{"formula": "ZrTiTe6", "sg": "Pm, monoclinic", "xc": "r2SCAN+D3(BJ)", "density of electronic states g(E) within roughly 0.4 eV on either side of the Fermi level [states/eV per atom]": 0.280, "maximum phonon frequency at Γ (simulation cell) [cm^-1]": 258.0, "ΔH_mix relative to ZrTe3 (P21/m) and TiTe3 (P21/m) [meV/atom]": 4.781}
{"formula": "TaWV2S8", "sg": "Pmm2, orthorhombic", "case": "+2.4% biaxial strain parallel to (010)", "xc": "rVV10", "density of electronic states g(E) within roughly 0.4 eV on either side of the Fermi level [states/eV per atom]": 0.474, "spin polarization ratio near the Fermi energy [%]": -14.96, "maximum local spin moment [μB]": 1.127, "strain-induced change in total energy [meV/atom]": 14.72, "mean in-plane stress (negative in compression) [GPa]": 5.046}
{"formula": "La6Sb3Se2S", "sg": "C2/m, monoclinic", "case": "-3% [010] uniaxial strain", "xc": "HSE06 hybrid DFT", "density of electronic states g(E) within roughly 0.4 eV on either side of the Fermi level [states/eV per atom]": 0.341, "strain-induced change in total energy [meV/atom]": 15.38, "σ_uniaxial (tensile > 0) [GPa]": -5.599}
{"formula": "PdAu4In", "sg": "P-1", "xc": "BEEF-vdW", "density of electronic states g(E) within roughly 0.4 eV on either side of the Fermi level [states/eV per atom]": 0.338}
{"formula": "Au2Cu", "sg": "C2/m", "xc": "r2SCAN meta-GGA", "density of electronic states g(E) within roughly 0.4 eV on either side of the Fermi level [states/eV per atom]": 0.284}
{"formula": "TaWMo2S8", "sg": "P3m1, trigonal", "case": "+0.5% biaxial strain parallel to (0001)", "xc": "HSE06+D3(BJ)", "density of electronic states g(E) within roughly 0.4 eV on either side of the Fermi level [states/eV per atom]": 0.148, "strain-induced change in total energy [meV/atom]": 0.861, "mean in-plane stress (negative in compression) [GPa]": 1.618}
{"formula": "V3Si5Ge", "sg": "C2", "xc": "DFT (PBEsol)", "density of electronic states g(E) within roughly 0.4 eV on either side of the Fermi level [states/eV per atom]": 0.476, "G_Hill [GPa]": 150.2, "Young's modulus (Voigt–Reuss–Hill average) [GPa]": 353.0, "maximum phonon frequency at Γ (simulation cell) [cm^-1]": 424.8, "ΔH_mix relative to VGe2 (P6222) and VSi2 (P6222) [meV/atom]": 15.30, "Poisson's ratio (Hill)": 0.175}
{"formula": "C14 Be2Mo", "xc": "DFT-LDA", "density of electronic states g(E) within roughly 0.4 eV on either side of the Fermi level [states/eV per atom]": 0.302}